First-principles data

* Ba4InNbO8 [Cmmm], at 300 K: r²SCAN phonon frequency below which 50% of the heat is carried for a grain size of 100 nm 62 cm⁻¹, phonon frequency below which 90% of the heat is carried for a grain size of 100 nm 272 cm⁻¹
* ZnNiP2O7 [P-1]: r2SCAN+U zinc phonon band centre 160 cm⁻¹, nickel phonon band centre 215 cm⁻¹, phosphorus phonon band centre 646 cm⁻¹, oxygen phonon band centre 534 cm⁻¹
* CuGa3As2Te2 [#115], T = 600 K: r2SCAN+rVV10 frequency below which phonons contribute 50% of κ_L 44 cm⁻¹, frequency below which phonons contribute 90% of κ_L 100 cm⁻¹
* Sr2InGaS5 [#36], hole-type charge carriers: r2SCAN with spin–orbit coupling thermoelectric power (TEP) at 600 K with doping of 1e+18 per cubic centimetre 726 uV/K, thermoelectric power (TEP) at 600 K with doping of 1e+19 per cubic centimetre 528 uV/K, thermoelectric power (TEP) at 600 K with doping of 1e+20 per cubic centimetre 333 uV/K, thermoelectric power (TEP) at 600 K with doping of 1e+21 per cubic centimetre 162 uV/K